DFT results

Compound & Symmetry & System & Method & Mean distance to the nearest neighbour [Å] & Distance between the film's outermost nuclei [Å] & Shortest distance between two atoms [Å] \\
\hline
YGaSe2 & R-3m & (11-20) surface, 6.0 Å film & DFT-HSE06 & 2.816 & 4.120 & 2.699 \\